{"compound": "triclinic ZnVO3", "space_group": "No. 2", "method": "r2SCAN+U", "hydrostatic pressure coefficient of the energy gap [meV/GPa]": -11.4, "theoretical volume deformation potential of the band gap aV [eV]": 0.52, "theoretical derivative of the smallest direct gap with respect to ln V [eV]": -0.20, "volume scaling exponent of the magnetic moment": 0.13, "K [GPa]": 45.5}
{"compound": "C15H10AgN5O4", "space_group": "P21", "method": "r2SCAN+rVV10", "hydrostatic pressure coefficient of the energy gap [meV/GPa]": -88.2, "theoretical volume deformation potential of the band gap aV [eV]": 1.41, "theoretical derivative of the smallest direct gap with respect to ln V [eV]": 1.34, "K [GPa]": 16.0}
{"compound": "orthorhombic BaSi2O2N2", "space_group": "No. 36", "method": "r²SCAN", "hydrostatic pressure coefficient of the energy gap [meV/GPa]": 16.3, "theoretical volume deformation potential of the band gap aV [eV]": -1.67, "theoretical derivative of the smallest direct gap with respect to ln V [eV]": -2.22, "K [GPa]": 102}
{"compound": "triclinic Pb4O2(SO4)(OH)2", "space_group": "No. 2", "method": "r2SCAN+rVV10", "hydrostatic pressure coefficient of the energy gap [meV/GPa]": -28.3, "theoretical volume deformation potential of the band gap aV [eV]": 0.90, "theoretical derivative of the smallest direct gap with respect to ln V [eV]": 0.31, "K [GPa]": 31.9}
{"compound": "LaZnBiO", "space_group": "P4/nmm", "method": "r²SCAN", "hydrostatic pressure coefficient of the energy gap [meV/GPa]": -1.2, "theoretical volume deformation potential of the band gap aV [eV]": 0.07, "theoretical derivative of the smallest direct gap with respect to ln V [eV]": 0.07, "K [GPa]": 59.0}
{"compound": "monoclinic ordered In0.5Al0.5I2", "space_group": "No. 11", "method": "r2SCAN+rVV10", "hydrostatic pressure coefficient of the energy gap [meV/GPa]": -245, "theoretical volume deformation potential of the band gap aV [eV]": 2.67, "theoretical derivative of the smallest direct gap with respect to ln V [eV]": 2.67, "K [GPa]": 10.9}
{"compound": "trigonal CsLu(SeO4)2", "space_group": "No. 147", "method": "r²SCAN", "hydrostatic pressure coefficient of the energy gap [meV/GPa]": 38.9, "theoretical volume deformation potential of the band gap aV [eV]": -0.62, "theoretical derivative of the smallest direct gap with respect to ln V [eV]": -0.06, "K [GPa]": 15.9}
{"compound": "monoclinic C10H12Br4N2Pb", "space_group": "No. 12", "method": "r2SCAN+rVV10", "hydrostatic pressure coefficient of the energy gap [meV/GPa]": -56.5, "theoretical volume deformation potential of the band gap aV [eV]": 0.99, "theoretical derivative of the smallest direct gap with respect to ln V [eV]": 1.06, "K [GPa]": 17.5}